Simulation summary

Q: What does ωB97M-V/SMD//B3LYP-D4 give for the aqueous cleavage of the Si-O bond of SiF2-O in the ring SiF2O(SiH2O)4 (a cluster model of SiO2) by HF (3 further explicit waters, etchant at 1 mol/L, associative path) (remark: this method missed its lab check)?
A: The ΔE_el(separated reactants → reactant complex) is -33.0 kJ/mol, the electronic energy of TS1 (Si–F bond formation and H transfer) relative to the separated reactants is -22.9 kJ/mol, the E_elec rel. to isolated reactants (INT, adduct) is -56.6 kJ/mol, the electronic energy of the second transition state (Si–O bond breaking with hydrogen transfer) with respect to the isolated reactants is -23.4 kJ/mol and the E_el(product complex) − E_el(separated reactants) is -43.0 kJ/mol.